compound & symmetry & method & DOS within ~0.2 eV of E$_F$ [states/eV per atom] \\
\hline
Al$_3$B$_2$P$_4$Sb & R3m & LDA & 0.159 \\